Simulation summary

We ran rev-vdW-DF2 on the reaction AlCl* → Al* + Cl* on Al/Ru-terminated RuAl(110) (remark: this method puts whole depositions too far uphill) and found that its ΔEr (each adsorbed species calculated separately) is 0.32 eV. When the reaction Rh(C2H4)2(acac)* → Rh(CH3C(O)CHC(CH2)O)(C2H4)2* + H* on Rh(100) (acac: acetylacetonate) is calculated with r2SCAN+rVV10//rev-vdW-DF2 (remark: this method puts whole depositions too far uphill), the ΔEr (each adsorbed species calculated separately) is -0.60 eV. When a vanadium-for-Hf substitution in monoclinic HfO₂ (space group P2₁/c) (charge -2, spin 3/2, about C1 symmetry, nucleus: O with 2 Hf at 1.96 to 2.06 Å and 1 V at 2.04 Å, 2.04 Å from the atom with the most spin) is calculated with HSE06, the ¹⁷O isotropic hyperfine coupling constant is 3.18 MHz, the ¹⁷O anisotropic HFCC A_aniso (A∥ = A_iso + 2A_aniso) is -0.65 MHz, the ¹⁷O CQ is 0.38 MHz, the η is 0.84, the Voronoi spin population of the atom is 0.040 electrons and the Ns↑ − Ns↓ in the atom's PAW sphere is -0.001 electrons. We ran scalar-relativistic ωB97M-V on an isolated neutral Ta–Pb atom pair (lowest electronic state found, relative to the separate atoms) (remark: not checked against measurements) and found that its V(r = 0.45 Å) is 7881.0 eV, its V(r = 0.5 Å) is 5493.8 eV, its V(r = 0.6 Å) is 2824.2 eV, its V(r = 0.7 Å) is 1569.6 eV, its V(r = 0.8 Å) is 912.7 eV and its V(r = 0.9 Å) is 550.7 eV. We ran HSE06 on Mg on In's site next to a vacancy of In in bixbyite In2O3 (space group Ia-3) (on the In site with 6 O neighbours at a mean 2.18 Å and the In site with 6 O neighbours at a mean 2.19 Å, net spin 3 μB at charge +1 and 2 μB at charge 0) (remark: the same atoms are lower as another defect; such values missed their lab check) and found that its full width at half maximum of the emission band at 0 K for electron capture at charge +1 is 0.47 eV. We ran transition-state theory on rev-vdW-DF2//r2SCAN+rVV10 on the reaction O-H* + Si(OMe)4 → O-Si(OMe)3* + MeOH (first ligand exchange) on hydroxylated α-Al₂O₃(0001), with 15.3 bridging OH per nm² (1.37 nm² cell) (remark: r2SCAN+rVV10 missed its lab check on barriers) and found that its log10 of the first-order rate constant in s⁻¹ for barrier crossing from the adsorbed state at 100 °C is 6.1, its log10 of the first-order rate constant in s⁻¹ for barrier crossing from the adsorbed state at 200 °C is 7.4, its log10 of the first-order rate constant in s⁻¹ for barrier crossing from the adsorbed state at 300 °C is 8.3 and its log10 of the first-order rate constant in s⁻¹ for barrier crossing from the adsorbed state at 400 °C is 8.9. We ran r2SCAN on W diffusion by exchange with a vacancy in intermetallic ScAl (space group Pm-3m) (on Al's site, paired with a vacancy of Al) and found that its Bader charge on W at the saddle point is -2.81 e, its W magnetic moment at the saddle point is 0.17 Bohr magnetons, its relaxation volume at the saddle point is 6.6 Å^3, its shortest W-Al interatomic distance at the saddle point is 2.56 angstrom and its shortest W-Sc interatomic distance at the saddle point is 2.71 angstrom. We ran r2SCAN on the recoil ejection of WCl from the surface of tungsten (110) (clean starting surface, added chlorine coverage 1.2 nm⁻²) (kick along the outward normal to the group WCl as a whole with ligands that it shared with its neighbours, which has 10 W-W and 2 Cl-W bonds to the surface and whose W lies 1.91 Å below the highest atom, 0.85 nm² cell at 0 K) (remark: this method missed its lab check on differences between elements' cohesive energies) and found that its E_removal (neutral WCl to infinite separation, unrelaxed) is 10.79 eV.